Computed values

| Compound | Space group | Case | Method | Remark | Result |
|---|---|---|---|---|---|
| Mo3Al2C | P4132 | - | DFT-PBEsol | - | D(E) averaged from about 0.4 eV below to about 0.4 eV above EF 0.665 states/eV per atom |
| VCoGe | No. 62 | -2.4% biaxial strain in the (001) plane | hybrid DFT (HSE06) | doubtful: the average over energy may be far from the value at the Fermi level itself, and can even change the other way | D(E) averaged from about 0.4 eV below to about 0.4 eV above EF 0.318 states/eV per atom |
| Ti5NbFe6 | Immm | - | DFT-PBEsol | - | D(E) averaged from about 0.4 eV below to about 0.4 eV above EF 0.781 states/eV per atom; spin polarization around the Fermi energy 10.15 %; largest atomic spin magnetic moment 0.129 μB |
| AgCr4MnSe8 | F-43m | -0.8% biaxial strain in the (001) plane | v2-sregTM | - | D(E) averaged from about 0.4 eV below to about 0.4 eV above EF 0.248 states/eV per atom; spin polarization around the Fermi energy 86.31 %; largest atomic spin magnetic moment 4.081 μB |
| C₁₂H₈Br₂AuN₄ | No. 2 | - | DFT-PBEsol | doubtful: the average over energy may be far from the value at the Fermi level itself, and can even change the other way | D(E) averaged from about 0.4 eV below to about 0.4 eV above EF 0.107 states/eV per atom |
| GaB5P6 | P3m1 | +3% biaxial strain in the (10-10) plane, other dimensions held | hybrid DFT (HSE06) | - | D(E) averaged from about 0.4 eV below to about 0.4 eV above EF 0.031 states/eV per atom |
| Pd₆HfGe₄ | No. 187 | on the lattice of Ni6HfGe4 | DFT-PBEsol | - | D(E) averaged from about 0.4 eV below to about 0.4 eV above EF 0.339 states/eV per atom; arithmetic mean of the Voigt and Reuss shear moduli 89.53 GPa; E_Hill 250.7 GPa; elastic stiffness coefficient c11 529.7 GPa; elastic stiffness coefficient c12 393.9 GPa; elastic stiffness coefficient c13 361.0 GPa |
| Ru3Ir3Co | Cm | spins parallel | DFT (r2SCAN) | - | D(E) averaged from about 0.4 eV below to about 0.4 eV above EF 0.981 states/eV per atom; spin polarization around the Fermi energy -10.77 %; largest atomic spin magnetic moment 1.995 μB |
| La₅ZnPb₃ | No. 193 | - | DFT (LDA) | - | D(E) averaged from about 0.4 eV below to about 0.4 eV above EF 1.073 states/eV per atom |
| WNb3S7Te | Pm | at 1.5 GPa | rev-vdW-DF2 | - | D(E) averaged from about 0.4 eV below to about 0.4 eV above EF 0.639 states/eV per atom |
| SrCa3MgIn3 | R-3m | R-3m order with 25% unlike pairs | hybrid DFT (HSE06) | - | D(E) averaged from about 0.4 eV below to about 0.4 eV above EF 0.425 states/eV per atom |
| La12CoAuIn4 | P-62m | - | optPBE-vdW | - | D(E) averaged from about 0.4 eV below to about 0.4 eV above EF 1.303 states/eV per atom |